Calculated properties

| Compound | Symmetry | Case | Method | N(E) within ~0.2 eV of EF [states/eV per atom] |
|---|---|---|---|---|
| breithauptite (NiSb) | - | P = 5 GPa | WC | 0.480 |
| silver subfluoride (Ag₂F) | P3̄m1, #164 | - | AM05 | 0.123 |